| compound | space group | system | functional | result |
|---|---|---|---|---|
| SnPbGe2P2As2 | Cm | 2 + 2 superlattice | PBEsol | density of states within about 0.4 eV of the Fermi energy 0.334 states/eV per atom |
| Sn2SiGeC4 | P3m1 | 1 + 1 superlattice | PBEsol | electron effective mass m* 0.32 mₑ |